Calculated properties

a-InGaZnO4 (low density, 4.75 g/cc), Ga atom (bonded to 4 O; 2.46 Å from the defect) at interstitial H (charge +1; as a hydroxyl; nearest metals Ga at 2.5 Å, Ga at 2.5 Å, Zn at 2.6 Å, In at 2.9 Å and In at 3.2 Å) by HSE06 on r²SCAN geometries (remark: such values missed their lab check; a learned potential made the glass; the structure isn't a minimum in HSE06) -> ⁷¹Ga quadrupolar coupling constant C_Q -14.6 MHz